crystal, symmetry, case, method, volume per atom [Å^3/atom]
BaPb3O4, "I4mm, No. 107", uniaxial strain ε = +1.5% along [100], r2SCAN meta-GGA, 21.3